First-principles data

crystal; symmetry; theory; result
MgRbAsBr5Cl; P1, no. 1; LDA; ΔH_mix relative to RbMgAsCl6 (P312) and RbMgAsBr6 (P312) -1.448 meV/atom
CaBaN12; Pm, no. 6; HSEsol+SOC; theoretical VBM–CBM gap 5.02 eV
NiTaSi; F-43m, no. 216; MACE-MPA-0 (machine-learned potential); ΔE_f -0.36 eV atom⁻¹
PtMoTa2; Fm-3m, no. 225; HSE06; theoretical VBM–CBM gap 0.00 eV